DFT results

TASK gives GaVO$_{4}$ (gallium vanadate) [Cmcm] (uniaxial strain ε = -0.75% along [100]) a calculated band gap of 4.0 eV.

HSE06 predicts that Si$_{2}$CN$_{4}$ [Aea2] (-1.5% biaxial strain parallel to (010)) has a calculated band gap of 5.8 eV.

HSE06 gives Al$_{3}$SiCP$_{2}$N [Pm] (same cell size and shape as Ga$_{3}$SiCP$_{2}$N) a calculated band gap of 1.3 eV.

r2SCAN50+SOC gives C$_{3}$Cl$_{3}$N$_{3}$ [C2/c] a calculated band gap of 8.2 eV.

GFN1-xTB (tight binding) predicts that GeSi$_{12}$C [R3m] (+0.5% biaxial strain parallel to (0001)) (remark: doubtful: so small a gap may close between the k-points) has a calculated band gap of 0.1 eV.

BEEF-vdW predicts that Cr$_{3}$Te$_{4}$ [R$\bar{3}$] has a calculated band gap of 0.0 eV.

r2SCANh predicts that C10H6S2 [P-1] (at 1.5 GPa) has a calculated band gap of 3.1 eV.

r²SCAN gives Pt$_{3}$ZrTeSe$_{7}$ [P3m1] (1 GPa) a calculated band gap of 0.0 eV.

r2SCAN+rVV10 gives MoCrGaC [P$\bar{3}$m1] a calculated band gap of 0.0 eV.

HSE12s predicts that CaAg$_{6}$Ge$_{2}$ [P4/mmm] (+2% biaxial strain parallel to (001)) has a calculated band gap of 0.0 eV.

WC gives Ca2LaYGa4Si4 [C2/m] (on the lattice of Ca2LaYAl4Si4) a calculated band gap of 0.0 eV.

MVS predicts that Au [Fm-3m] (+0.75% biaxial strain in the (111) plane) has a calculated band gap of 0.0 eV. When unstrained Au (Fm-3m) is measured, the band gap is 0 eV (a metal, no gap).

PBEsol predicts that ScNiO$_{3}$ [Pnma] has a calculated band gap of 0.0 eV.

HSE06 predicts that TiInCl$_{6}$ [R$\bar{3}$] has a calculated band gap of 0.0 eV.

PBEsol gives UCo$_{3}$ [R$\bar{3}$m] (biaxially strained by +4.5% in the (0001) plane, cell otherwise fixed) (remark: doubtful) a calculated band gap of 0.0 eV.

rSCAN predicts that RbTlSc$_{2}$Se$_{4}$ [P$\bar{6}$m2] (same cell size and shape as RbTlSc$_{2}$S$_{4}$) has a calculated band gap of 1.0 eV.